First-principles data

Formula, Symmetry, System, Functional, Remark, Result
amorphous SiCN:H with a hydrogen content of 21 at.% (simulation cell Si46N32C26H28), -, "one Ar atom, TS at the diffusion bottleneck of one supercell, ring containing 8 Si, 4 C and 4 N, centred 1.57 Å from the nearest atom of the undistorted network, closest approach Ar···H 2.12 Å", r²SCAN+rVV10, the glass is a bond-switching model, Bader effective charge of argon -0.04 e; maximum displacement d_max of any glass atom 0.56 angstrom; host strain energy 0.81 eV
"Ru–ring bond cleavage in adsorbed Ru(cyclo[CH2CHCHCHCHCH]) on Ru(0001), giving Ru* and cyclo[CH2CHCHCHCHCH]*", -, -, r²SCAN+rVV10//rev-vdW-DF2, "the same calculation in rev-vdW-DF2 missed its lab check; the path may rise further; only an estimate, as no saddle converged", Ea from the adsorbed reactant 0.82 eV
gas-phase dissociative electron attachment e⁻ + AlMe(vinyl) → Al(vinyl)⁻ + CH3, -, -, ωB97M-V//ωB97X-D3(BJ), not checked against measurements, thermochemical threshold Eth(0 K) 1.76 eV
Pca2₁ ZrO2 with 6.25% Ti on the cation sites, -, "(111) epitaxial film, biaxial strain of -1%, alloy modelled by one Zr30Ti2O64 SQS, spatially uniform switching where the spacer layers turn polar and the polar layers turn into spacers", r²SCAN+rVV10, this method missed its lab check; real films switch at far lower fields, "intrinsic coercive field from the maximum slope of the switching path, forward 9.5 MV/cm; intrinsic Ec from the steepest slope of the path (backward) 9.5 MV/cm"
reaction Mo((CH3)3CNH2)((CH3)3CN)(NH2)* → Mo((CH3)3CN)(NH2)* + (CH3)3CNH2* on Mo/N-terminated β-Mo2N(001), -, -, RPBE//rev-vdW-DF2, the saddle is mainly another motion than the bond's breaking, Ea from the adsorbed reactant 0.46 eV
"free-standing ZrO2 slab (parent phase: polar orthorhombic Pca21, orientation: (001), cation layers: 6)", -, "polar axis ∥ c, H2O coverage of 1 per 27 Å² cell on each face, face signs from as-cut P", one-shot HSE06 on r²SCAN+rVV10 orbitals and geometries, "not checked against measurements; the film left that phase as it relaxed, and what it became depends on the search; sensitive to the arrangement of H; the k-mesh can miss a band edge", ionization energy at the positive polar face 7.80 eV; ionization potential (IP) of the negative polar face 7.90 eV; electron affinity (EA) on the face with positive polarisation charge 2.35 eV; χ (P⁻ surface) 2.45 eV; computed band gap Eg (counting any surface states) 5.45 eV
zinc-blende AlAs, "F-43m, No. 216", -, HSE06 (partly with r²SCAN force constants), -, phonon cutoff frequency 12.0 THz; angle-averaged slow transverse acoustic (STA) wave speed 3.28 km/s; speed of sound of the fast TA branch averaged over all directions 3.79 km/s; compressional wave speed averaged over propagation directions 6.10 km/s
O vacancy in the vicinity of the a-InGaZnO4/a-SiO2 interface, -, "0.3 Å into the amorphous SiO2 from interface 1, total charge 0, reaction: the O vacancy + H2 → 2 H on its cations", RPBE, one path at one site in one model; may include a change elsewhere in the stack; not checked against measurements, energy barrier from the initial state to the transition state 1.19 eV; reverse barrier 1.71 eV; reaction energy -0.52 eV